Calculated properties

compound	symmetry	functional	remark	energy of mixing from ZrAs2 and ZrP2 in the Pnma structure [meV/atom]
ordered ZrAs0.25P1.75	Pm	PBE	doubtful: it includes the strain energy of another functional's geometry	18.05